Calculated properties

HgCd4S3Se2 (space group Imm2)
functional: Stillinger-Weber (force field)
bulk modulus: 59 GPa

Co2NiCu (space group P21/m)
functional: EAM (force field)
bulk modulus: 167 GPa

Co1 Cu3 Sn4 (space group #164)
functional: DFT-PBEsol
bulk modulus: 104 GPa

Au5 Co2 Si1 (space group #55)
functional: PET-OMat-S (machine-learned potential)
bulk modulus: 132 GPa

Br3 Cs1 Li2 (space group #115)
functional: AM05
bulk modulus: 16 GPa

Al2 Cd1 Zr1 (space group #123), on the lattice of ZrGaAl2
functional: vdW-DF2
bulk modulus: 114 GPa

Cd4HgTe2Se3 (space group Cm)
functional: DFT-PBEsol
remark: doubtful: it relaxed to a cell whose proportions differ from the given one's by over 8%
bulk modulus: 47 GPa

Fe1 V4 Zn1 (space group #123)
functional: MACE-MPA-0 (machine-learned potential)
bulk modulus: 184 GPa

Ag3 Co12 Pd1 (space group #187)
functional: MACE-MPA-0 (machine-learned potential)
bulk modulus: 161 GPa

Ti2AlO (space group P63/mmc)
functional: DFT-PBEsol
bulk modulus: 165 GPa

Al2 Co2 Sn1 (space group #164)
functional: PET-OMat-S (machine-learned potential)
bulk modulus: 130 GPa

Pb5MgSe3Te3 (space group P3m1)
functional: GFN1-xTB (tight binding)
bulk modulus: 78 GPa

Co4 Cu4 Pt1 (space group #139)
functional: MACE-MPA-0 (machine-learned potential)
bulk modulus: 163 GPa

MgCdZn4Te6 (space group P3m1)
functional: DFT-PBEsol
bulk modulus: 46 GPa

Cd1 Cr1 Rh2 (space group #123)
functional: DFT-HSE06
remark: doubtful: a missing or small moment may come from starting with too little spin, or none
bulk modulus: 200 GPa

Co4 Ge1 Mn2 Si1 (space group #123)
functional: DFT-r2SCAN
bulk modulus: 225 GPa